First-principles data

Calculations on Ag3In (P-6m2) with r²SCAN (remark: without LO-TO splitting) yield a maximum zone-center phonon frequency (no LO-TO splitting) of 164 cm^-1.
Calculations on Nb2W (I4/mmm) with HSE06 (remark: doubtful: it includes the strain energy of another functional's geometry) yield a formation energy from the elements of -0.03 eV per atom.
With PBEsol, we obtain for Sr2LaAl9 (R-3m) a B0 of 63 GPa.
With TM, we obtain for Nb5Mo (Cmmm) a density of electronic states g(E) within roughly 0.4 eV on either side of the Fermi level of 1.213 states/eV per atom.
With PBEsol, we obtain for Cu2CdSnSe2S2 (Fmm2) a GH of 23.17 GPa, a Hill Young's modulus EH of 62.45 GPa, a maximum zone-centre phonon frequency ω_max of the modelled cell of 307.4 cm^-1, a mixing energy relative to Cu2CdSnSe4 and Cu2CdSnS4 in the I-42m structure of 5.257 meV per atom, a Poisson's ratio (Voigt–Reuss–Hill average) of 0.348 and a longitudinal sound velocity vl (polycrystalline) of 4.285 km/s.
With BEEF-vdW, we obtain for Sn2NiF6 (P-3) a net magnetic moment μ of 0.22 μB per atom.
With PBEsol, we obtain for SnCdHgZnS4 (Pm) (remark: doubtful) a crystal density of 4.983 g/cm³, a unit cell dimension a of 5.498 angstrom, a lattice constant c of 9.609 angstrom and an interaxial angle β in the conventional cell of 94.97 °.
With HSE06, we obtain for RuSn2 (I4/mcm) (biaxially strained by +1.6% in the (100) plane) a lowest optical phonon frequency at Γ (imaginary shown as negative) of 87.00 cm^-1.